We ran PBEsol ΔSCF on r²SCAN+rVV10 geometries on a C atom (in a molecule with no bond to the surface; bonded to 3 H and O) of intact adsorbed Hf(MeCp)2Me(OMe) on amorphous SiO2 with 4.1 Si-CH3 per nm² (coverage 0.69 per nm²) (remark: not checked against measurements; one small patch, and a learned potential made the glass) and found that its core-level C 1s binding-energy shift (relative to C bonded to 3 H and O in gaseous Hf(MeCp)2Me(OMe)) is -0.85 eV.